NiRh6Pt5 [Immm, #71] by r2SCAN => total magnetic moment per atom 0.43 Bohr magnetons per atom